RhPSe [P213] | r²SCAN | net magnetization: 0.0 μ_B/atom
Pt3 Th1 [Pm-3m] | r²SCAN | net magnetization: 0.0 μ_B/atom
Ca1 Co1 Si2 [Cmcm] | PBEsol | net magnetization: 0.0 μ_B/atom
Ba1 C1 O3 [R32] | r²SCAN | net magnetization: 0.0 μ_B/atom
H3B3O3 [R3] | r²SCAN+rVV10 | net magnetization: 0.0 μ_B/atom
Ba1 Os2 Sb2 [I4/mmm] | r²SCAN+rVV10 | net magnetization: 0.0 μ_B/atom
Au2 In2 Li3 Na1 [P-4m2] | PBEsol | net magnetization: 0.0 μ_B/atom
Li2ZnGeS4 [Pmn21] | r²SCAN | net magnetization: 0.0 μ_B/atom
I2 Li1 Tl1 [P63/mmc] | r²SCAN+rVV10 | net magnetization: 0.0 μ_B/atom
Ge2SeI2 [R-3m] | r²SCAN+D4 | net magnetization: 0.0 μ_B/atom
Cr1 Mg1 Mo1 O4 [P-4m2] | r²SCAN+U (remark: the magnetic order is undecided) | net magnetization: 0.0 μ_B/atom
P1 S1 Sn2 [R-3m] | r²SCAN | net magnetization: 0.0 μ_B/atom
I9 Rb2 Sn3 Tl1 [P4/mmm] | optB86b-vdW | net magnetization: 0.0 μ_B/atom
Pd1 Po1 Sb1 [R3] | PBEsol | net magnetization: 0.0 μ_B/atom
MgVO2(PO4) [P1] | r²SCAN | net magnetization: 0.0 μ_B/atom
Ba1 Pb4 Tl4 [I4/mmm] | r²SCAN+rVV10 | net magnetization: 0.0 μ_B/atom
Sr2Rh2Ir3B4 [C2/m] | r²SCAN | net magnetization: 0.0 μ_B/atom
Al1 Zn2 [Cmmm] | r²SCAN | net magnetization: 0.0 μ_B/atom
Cl6 K1 La1 Pb1 [P-6] | r²SCAN+rVV10 | net magnetization: 0.0 μ_B/atom
As3 Ba3 Nb1 O1 [Pnma] | r²SCAN+rVV10 | net magnetization: 0.0 μ_B/atom
Ba2 Cu2 K3 [P-6m2] | PBEsol | net magnetization: 0.0 μ_B/atom
K2Ta4O11 [R-3c] | r²SCAN | net magnetization: 0.0 μ_B/atom
Al2 Se3 [Cc] | HSE06 | net magnetization: 0.0 μ_B/atom
La2 Mn1 O6 Pd1 [R-3] | r²SCAN | net magnetization: 0.5 μ_B/atom
Na6BiTeF [Cmcm] | r²SCAN | net magnetization: 0.0 μ_B/atom
CaMoTeO6 [P-421m] | r²SCAN+rVV10 | net magnetization: 0.0 μ_B/atom
Ir2 Y1 [P63/mmc] | r²SCAN | net magnetization: 0.0 μ_B/atom
Hg2SbF7 [C2/m] | r²SCAN+D4 | net magnetization: 0.0 μ_B/atom
Ge2 La1 Rh1 [Cmcm] | r²SCAN | net magnetization: 0.0 μ_B/atom
Al1 Ca1 N3 Si1 [Cc] | r²SCAN | net magnetization: 0.0 μ_B/atom
Cl2 Hg1 Li2 [I4/mmm] | r²SCAN+rVV10 | net magnetization: 0.0 μ_B/atom
Sb2 Ti1 V1 Zr2 [P-4m2] | r²SCAN (remark: the magnetic order is undecided) | net magnetization: 0.1 μ_B/atom